Relaxed structures from a DFT study of the etch step *W + *I → WI(g) (the W is an adatom, and takes I from the terrace) on W(110) with 0.9 I per nm² on its terrace

They can include metastable forms and reference structures, such as a clean host or a free molecule. Learned potentials proposed many of the starting structures, and made any amorphous part.

A slab (1 I and 65 W atoms), relaxed in r2SCAN+rVV10 with the first 32 atoms held:
66
Lattice="10.9511 0 0 -3.6504 10.3248 0 0 0 22.5" pbc="T T F"
W 0.913 1.291 6
W 3.65 1.291 6
W 6.388 1.291 6
W 9.126 1.291 6
W 0 3.872 6
W 2.738 3.872 6
W 5.475 3.872 6
W 8.213 3.872 6
W -0.913 6.453 6
W 1.825 6.453 6
W 4.563 6.453 6
W 7.301 6.453 6
W -1.825 9.034 6
W 0.913 9.034 6
W 3.65 9.034 6
W 6.388 9.034 6
W 0 0 8.235
W 2.738 0 8.235
W 5.476 0 8.235
W 8.213 0 8.235
W -0.913 2.581 8.235
W 1.825 2.581 8.235
W 4.563 2.581 8.235
W 7.301 2.581 8.235
W -1.825 5.162 8.235
W 0.913 5.162 8.235
W 3.65 5.162 8.235
W 6.388 5.162 8.235
W -2.738 7.744 8.235
W 0 7.744 8.235
W 2.738 7.744 8.235
W 5.475 7.744 8.235
W -0.02 3.844 10.441
W 3.669 9.062 10.441
W 0.924 1.276 10.491
W 3.662 1.298 10.466
W 6.385 1.301 10.478
W 9.132 1.286 10.484
W 2.728 3.868 10.481
W 5.46 3.883 10.489
W 8.203 3.872 10.478
W -0.921 6.446 10.483
W 7.298 6.439 10.466
W 1.822 6.455 10.463
W 4.563 6.464 10.481
W -1.812 9.025 10.496
W 0.917 9.044 10.483
W 6.406 9.028 10.491
W 5.452 0.014 12.644
W -0.905 2.587 12.617
W 1.843 2.572 12.636
W 4.556 2.594 12.643
W 7.298 2.583 12.637
W 0.891 5.125 12.65
W 6.374 5.165 12.643
W 9.105 5.179 12.644
W 5.49 7.73 12.636
W 2.766 7.776 12.65
W 4.56 10.316 12.617
W 10.904 0.033 12.686
W -2.71 7.712 12.674
W -0.873 10.309 12.674
W 3.613 5.189 12.763
W 0.079 7.688 12.767
W 1.868 6.422 14.487
I -2.312 9.378 14.951

A slab (1 I and 65 W atoms), relaxed in r2SCAN+rVV10 with the first 32 atoms held:
66
Lattice="10.9511 0 0 -3.6504 10.3248 0 0 0 22.5" pbc="T T F"
W 0.913 1.291 6
W 3.65 1.291 6
W 6.388 1.291 6
W 9.126 1.291 6
W 0 3.872 6
W 2.738 3.872 6
W 5.475 3.872 6
W 8.213 3.872 6
W -0.913 6.453 6
W 1.825 6.453 6
W 4.563 6.453 6
W 7.301 6.453 6
W -1.825 9.034 6
W 0.913 9.034 6
W 3.65 9.034 6
W 6.388 9.034 6
W 0 0 8.235
W 2.738 0 8.235
W 5.476 0 8.235
W 8.213 0 8.235
W -0.913 2.581 8.235
W 1.825 2.581 8.235
W 4.563 2.581 8.235
W 7.301 2.581 8.235
W -1.825 5.162 8.235
W 0.913 5.162 8.235
W 3.65 5.162 8.235
W 6.388 5.162 8.235
W -2.738 7.744 8.235
W 0 7.744 8.235
W 2.738 7.744 8.235
W 5.475 7.744 8.235
W 2.712 3.847 10.448
W 6.416 9.057 10.448
W 0.911 1.29 10.476
W 3.655 1.283 10.482
W 6.389 1.289 10.48
W 9.12 1.298 10.48
W -0.02 3.879 10.486
W 5.464 3.866 10.481
W 8.192 3.871 10.473
W 1.819 6.446 10.486
W -0.914 6.455 10.49
W 4.564 6.453 10.454
W 7.308 6.46 10.49
W -1.806 9.027 10.489
W 0.941 9.03 10.474
W 3.664 9.039 10.479
W 0.008 0.003 12.618
W 2.741 0.01 12.634
W 8.197 0.023 12.646
W 1.82 2.579 12.618
W 7.296 2.599 12.642
W 10.034 2.584 12.642
W 3.626 5.129 12.643
W 5.498 7.773 12.642
W 1.83 10.304 12.642
W 4.587 2.557 12.65
W 0.923 5.143 12.66
W 9.098 5.13 12.672
W 6.328 5.177 12.742
W -2.749 7.779 12.683
W 0.054 7.757 12.673
W 2.788 7.713 12.752
W 4.556 6.459 14.477
I -1.323 6.751 14.943

A slab (1 I and 65 W atoms), relaxed in r2SCAN+rVV10 with the first 32 atoms held:
66
Lattice="10.9511 0 0 -3.6504 10.3248 0 0 0 22.5" pbc="T T F"
W 0.913 1.291 6
W 3.65 1.291 6
W 6.388 1.291 6
W 9.126 1.291 6
W 0 3.872 6
W 2.738 3.872 6
W 5.475 3.872 6
W 8.213 3.872 6
W -0.913 6.453 6
W 1.825 6.453 6
W 4.563 6.453 6
W 7.301 6.453 6
W -1.825 9.034 6
W 0.913 9.034 6
W 3.65 9.034 6
W 6.388 9.034 6
W 0 0 8.235
W 2.738 0 8.235
W 5.476 0 8.235
W 8.213 0 8.235
W -0.913 2.581 8.235
W 1.825 2.581 8.235
W 4.563 2.581 8.235
W 7.301 2.581 8.235
W -1.825 5.162 8.235
W 0.913 5.162 8.235
W 3.65 5.162 8.235
W 6.388 5.162 8.235
W -2.738 7.744 8.235
W 0 7.744 8.235
W 2.738 7.744 8.235
W 5.475 7.744 8.235
W 2.721 3.84 10.45
W 6.406 9.063 10.445
W 0.917 1.286 10.489
W 3.659 1.278 10.488
W 6.381 1.293 10.488
W 9.119 1.298 10.473
W -0.006 3.872 10.482
W 5.47 3.881 10.465
W 8.201 3.881 10.489
W 1.826 6.445 10.474
W -0.91 6.451 10.481
W 4.562 6.458 10.457
W 7.301 6.462 10.482
W -1.826 9.024 10.465
W 0.924 9.028 10.497
W 3.653 9.043 10.484
W 0.001 0.004 12.616
W 8.195 0.025 12.646
W 1.791 2.609 12.627
W 7.303 2.599 12.642
W 10.032 2.582 12.642
W 3.626 5.131 12.636
W -2.71 7.733 12.639
W 0.02 7.73 12.637
W 5.502 7.778 12.639
W 4.586 2.589 12.663
W 0.891 5.178 12.651
W 6.346 5.188 12.745
W 9.103 5.161 12.653
W -0.944 10.31 12.665
W 1.872 10.276 12.694
W 2.775 7.711 12.767
W 4.543 6.463 14.469
I 4.101 0.96 14.949

A molecule (1 I and 1 W atoms, net moment 5 μB), relaxed in r2SCAN+rVV10:
2
pbc="F F F"
W -0.032 0.009 -1.301
I 0.032 -0.009 1.301

A slab (1 I and 65 W atoms), relaxed in r2SCAN+rVV10 with the first 32 atoms held:
66
Lattice="10.9511 0 0 -3.6504 10.3248 0 0 0 25" pbc="T T F"
W 0.913 1.291 6
W 3.65 1.291 6
W 6.388 1.291 6
W 9.126 1.291 6
W 0 3.872 6
W 2.738 3.872 6
W 5.475 3.872 6
W 8.213 3.872 6
W -0.913 6.453 6
W 1.825 6.453 6
W 4.563 6.453 6
W 7.301 6.453 6
W -1.825 9.034 6
W 0.913 9.034 6
W 3.65 9.034 6
W 6.388 9.034 6
W 0 0 8.235
W 2.738 0 8.235
W 5.476 0 8.235
W 8.213 0 8.235
W -0.913 2.581 8.235
W 1.825 2.581 8.235
W 4.563 2.581 8.235
W 7.301 2.581 8.235
W -1.825 5.162 8.235
W 0.913 5.162 8.235
W 3.65 5.162 8.235
W 6.388 5.162 8.235
W -2.738 7.744 8.235
W 0 7.744 8.235
W 2.738 7.744 8.235
W 5.475 7.744 8.235
W -0.02 3.844 10.441
W 3.67 9.062 10.441
W 0.924 1.276 10.491
W 3.662 1.298 10.466
W 6.385 1.3 10.478
W 9.132 1.286 10.485
W 2.728 3.868 10.481
W 5.46 3.883 10.489
W 8.203 3.872 10.478
W -0.921 6.446 10.483
W 7.298 6.44 10.466
W 1.822 6.455 10.463
W 4.563 6.463 10.481
W -1.812 9.025 10.496
W 0.917 9.044 10.483
W 6.406 9.028 10.491
W 5.453 0.014 12.644
W -0.905 2.587 12.617
W 1.843 2.572 12.636
W 4.556 2.594 12.643
W 7.298 2.583 12.637
W 0.891 5.125 12.65
W 6.374 5.165 12.643
W 9.105 5.179 12.644
W 5.491 7.73 12.637
W 2.766 7.777 12.65
W 4.561 10.316 12.617
W 10.904 0.033 12.686
W -2.71 7.713 12.674
W -0.874 10.309 12.674
W 3.613 5.189 12.762
W 0.079 7.688 12.767
W 1.863 6.426 14.487
I -2.313 9.38 14.951

A slab (1 I and 65 W atoms), relaxed in r2SCAN+rVV10 with the first 32 atoms held:
66
Lattice="10.9511 0 0 -3.6504 10.3248 0 0 0 25" pbc="T T F"
W 0.913 1.291 6
W 3.65 1.291 6
W 6.388 1.291 6
W 9.126 1.291 6
W 0 3.872 6
W 2.738 3.872 6
W 5.475 3.872 6
W 8.213 3.872 6
W -0.913 6.453 6
W 1.825 6.453 6
W 4.563 6.453 6
W 7.301 6.453 6
W -1.825 9.034 6
W 0.913 9.034 6
W 3.65 9.034 6
W 6.388 9.034 6
W 0 0 8.235
W 2.738 0 8.235
W 5.476 0 8.235
W 8.213 0 8.235
W -0.913 2.581 8.235
W 1.825 2.581 8.235
W 4.563 2.581 8.235
W 7.301 2.581 8.235
W -1.825 5.162 8.235
W 0.913 5.162 8.235
W 3.65 5.162 8.235
W 6.388 5.162 8.235
W -2.738 7.744 8.235
W 0 7.744 8.235
W 2.738 7.744 8.235
W 5.475 7.744 8.235
W 0.897 1.256 10.446
W 4.583 6.481 10.446
W 3.645 1.285 10.496
W 6.371 1.302 10.495
W 9.114 1.292 10.473
W -0.002 3.864 10.481
W 2.741 3.873 10.459
W 5.478 3.887 10.478
W 8.215 3.872 10.482
W -0.898 6.442 10.489
W 7.311 6.45 10.483
W 1.834 6.46 10.474
W -1.828 9.019 10.471
W 0.907 9.039 10.489
W 3.64 9.047 10.478
W 6.386 9.034 10.482
W 0.005 0.01 12.613
W 8.212 0.01 12.638
W 1.779 2.564 12.622
W 7.299 2.586 12.643
W 10.012 2.596 12.649
W 6.408 5.15 12.646
W 3.663 5.19 12.641
W -2.732 7.742 12.637
W 0.009 7.714 12.638
W 5.474 7.742 12.612
W 2.708 7.761 12.644
W -1.809 5.165 12.656
W -0.934 10.308 12.686
W 1.872 10.308 12.687
W 4.535 2.632 12.781
W 0.941 5.144 12.768
W 2.729 3.873 14.466
I 4.194 0.781 15.049

A slab (1 I and 65 W atoms), relaxed in r2SCAN+rVV10 with the first 32 atoms held:
66
Lattice="10.9511 0 0 -3.6504 10.3248 0 0 0 25" pbc="T T F"
W 0.913 1.291 6
W 3.65 1.291 6
W 6.388 1.291 6
W 9.126 1.291 6
W 0 3.872 6
W 2.738 3.872 6
W 5.475 3.872 6
W 8.213 3.872 6
W -0.913 6.453 6
W 1.825 6.453 6
W 4.563 6.453 6
W 7.301 6.453 6
W -1.825 9.034 6
W 0.913 9.034 6
W 3.65 9.034 6
W 6.388 9.034 6
W 0 0 8.235
W 2.738 0 8.235
W 5.476 0 8.235
W 8.213 0 8.235
W -0.913 2.581 8.235
W 1.825 2.581 8.235
W 4.563 2.581 8.235
W 7.301 2.581 8.235
W -1.825 5.162 8.235
W 0.913 5.162 8.235
W 3.65 5.162 8.235
W 6.388 5.162 8.235
W -2.738 7.744 8.235
W 0 7.744 8.235
W 2.738 7.744 8.235
W 5.475 7.744 8.235
W 0.893 1.262 10.446
W 4.591 6.479 10.446
W 3.637 1.283 10.478
W 6.372 1.303 10.495
W 9.11 1.295 10.478
W -0.004 3.862 10.474
W 2.738 3.868 10.459
W 5.479 3.879 10.496
W 8.207 3.875 10.489
W -0.898 6.443 10.489
W 1.832 6.457 10.481
W 7.314 6.461 10.471
W -1.818 9.026 10.483
W 0.913 9.033 10.482
W 3.645 9.045 10.473
W 6.388 9.036 10.482
W 0.001 0.002 12.612
W 5.471 0 12.643
W 1.803 2.561 12.641
W 10.013 2.604 12.644
W -1.793 5.164 12.639
W 3.651 5.212 12.622
W -2.733 7.739 12.636
W 5.468 7.736 12.613
W 2.715 7.764 12.649
W -0.893 10.311 12.646
W 4.554 10.323 12.638
W 7.332 2.543 12.687
W 6.398 5.189 12.685
W 0.003 7.727 12.655
W 4.506 2.589 12.779
W 0.94 5.142 12.768
W 2.742 3.873 14.466
I 6.132 3.533 15.05

A slab (1 I and 65 W atoms), relaxed in r2SCAN+rVV10 with the first 32 atoms held:
66
Lattice="10.9511 0 0 -3.6504 10.3248 0 0 0 25" pbc="T T F"
W 0.913 1.291 6
W 3.65 1.291 6
W 6.388 1.291 6
W 9.126 1.291 6
W 0 3.872 6
W 2.738 3.872 6
W 5.475 3.872 6
W 8.213 3.872 6
W -0.913 6.453 6
W 1.825 6.453 6
W 4.563 6.453 6
W 7.301 6.453 6
W -1.825 9.034 6
W 0.913 9.034 6
W 3.65 9.034 6
W 6.388 9.034 6
W 0 0 8.235
W 2.738 0 8.235
W 5.476 0 8.235
W 8.213 0 8.235
W -0.913 2.581 8.235
W 1.825 2.581 8.235
W 4.563 2.581 8.235
W 7.301 2.581 8.235
W -1.825 5.162 8.235
W 0.913 5.162 8.235
W 3.65 5.162 8.235
W 6.388 5.162 8.235
W -2.738 7.744 8.235
W 0 7.744 8.235
W 2.738 7.744 8.235
W 5.475 7.744 8.235
W -0.028 3.845 10.446
W 3.671 9.062 10.446
W 0.918 1.28 10.473
W 3.65 1.292 10.481
W 6.381 1.299 10.483
W 9.126 1.289 10.482
W 2.731 3.868 10.481
W 5.461 3.882 10.489
W 8.2 3.864 10.471
W -0.916 6.446 10.496
W 7.307 6.45 10.489
W 1.824 6.457 10.459
W 4.567 6.463 10.475
W -1.809 9.022 10.494
W 0.926 9.041 10.478
W 6.403 9.029 10.478
W 0.009 0.003 12.638
W 2.742 -0.001 12.642
W 5.457 0.014 12.646
W -0.905 2.589 12.612
W 1.849 2.561 12.649
W 7.296 2.586 12.637
W 0.911 5.113 12.623
W 6.357 5.161 12.638
W 5.502 7.721 12.645
W 2.761 7.765 12.641
W 4.561 10.323 12.612
W 4.56 2.598 12.655
W 9.116 5.136 12.685
W 8.181 7.782 12.686
W 3.624 5.184 12.767
W 0.057 7.735 12.781
W 1.822 6.451 14.466
I -1.573 6.793 15.05

A slab (1 I and 65 W atoms), relaxed in r2SCAN+rVV10 with the first 32 atoms held:
66
Lattice="10.9511 0 0 -3.6504 10.3248 0 0 0 25" pbc="T T F"
W 0.913 1.291 6
W 3.65 1.291 6
W 6.388 1.291 6
W 9.126 1.291 6
W 0 3.872 6
W 2.738 3.872 6
W 5.475 3.872 6
W 8.213 3.872 6
W -0.913 6.453 6
W 1.825 6.453 6
W 4.563 6.453 6
W 7.301 6.453 6
W -1.825 9.034 6
W 0.913 9.034 6
W 3.65 9.034 6
W 6.388 9.034 6
W 0 0 8.235
W 2.738 0 8.235
W 5.476 0 8.235
W 8.213 0 8.235
W -0.913 2.581 8.235
W 1.825 2.581 8.235
W 4.563 2.581 8.235
W 7.301 2.581 8.235
W -1.825 5.162 8.235
W 0.913 5.162 8.235
W 3.65 5.162 8.235
W 6.388 5.162 8.235
W -2.738 7.744 8.235
W 0 7.744 8.235
W 2.738 7.744 8.235
W 5.475 7.744 8.235
W -0.02 3.845 10.448
W 3.669 9.062 10.448
W 0.92 1.279 10.48
W 3.65 1.29 10.479
W 6.381 1.301 10.479
W 9.126 1.291 10.482
W 2.73 3.865 10.479
W 5.461 3.883 10.487
W 8.201 3.875 10.479
W -0.915 6.445 10.481
W 1.826 6.452 10.463
W 4.566 6.462 10.479
W 7.301 6.453 10.479
W -1.81 9.024 10.487
W 0.92 9.039 10.481
W 6.401 9.031 10.48
W 5.455 0.029 12.647
W 8.215 0.001 12.614
W 1.846 2.555 12.649
W 4.559 2.6 12.649
W 7.294 2.586 12.641
W 10.037 2.58 12.614
W 0.873 5.107 12.627
W 6.37 5.161 12.649
W 9.092 5.173 12.648
W -2.717 7.745 12.649
W 5.507 7.733 12.648
W 2.777 7.8 12.628
W -3.643 10.32 12.64
W -0.907 10.305 12.649
W 3.6 5.199 12.758
W 0.053 7.706 12.755
W 1.843 6.441 14.5
I 1.893 6.386 17.128
